DFT results

| compound | space group | system | functional | calculated E_gap [eV] | measured |
|---|---|---|---|---|---|
| PdIn | #221 | -2% biaxial strain in the (111) plane | DFT-HSE06 | 0.0 | unstrained PdIn (B2, Pm-3m): band gap = 0 eV (a metal, no gap) |